DFT results

Ba2RhBiN [P4/mmm, no. 123] / DFT-r2SCAN / DOS within ~0.4 eV of EF 0.402 states/eV per atom